## clean Ru(0001) surface, band of the Si-H stretch of SiH bonded to three Ru (one mode per cell) at the reacting site after the step SiH3* → SiH2* + H* (earlier: SiH4 dissociates at its bond to H), 1.0 nm² surface cell
r2SCAN+rVV10 results
remark: other bonds also changed, which the equation doesn't show; the product may have lower forms
average bond length for the stretching mode: 1.491 Å
interatomic force constant along the bond axis, from the Cartesian Hessian: 16.4 eV/Å²